Computed values

monoclinic SrCa₂Ni₃ [C2/m] / r²SCAN+rVV10 (remark: the magnetic order is undecided) / largest atomic moment 0.19 μB / magnetisation 0.03 T / size of the spin polarisation at Fermi level 20 % / lead of parallel spins over the best other order 0.0 meV per magnetic atom
orthorhombic Y₁₂Co₃₅GaB₂₄ [Cmmm] / DFT-r2SCAN (remark: the magnetic order is undecided) / largest atomic moment 0.71 μB / magnetisation 0.05 T / size of the spin polarisation at Fermi level 1 %